formula & system & method & remark & IR intensity per cell from the dynamic dipole normal to the surface [km/mol] \\
\hline
α-cristobalite SiO$_{2}$(101) with a single-silanol density of 4.9 nm⁻² & band of the Si-O stretch of OH bonded to Hf and Si (mixed with the torsion of OH bonded to Si; 2 modes per cell) at the reacting site before the step Hf-O-H* + Zr(NMe2)4 → Hf-O-Zr(NMe2)3* + HNMe2 (earlier: HfCl4 binds at O-H and loses Cl as HCl, then H2O replaces the grafted group's Cl with OH, releasing HCl (three times)), computational cell 1.6 nm² in area & r2SCAN+rVV10 & not checked against measurements & 44 \\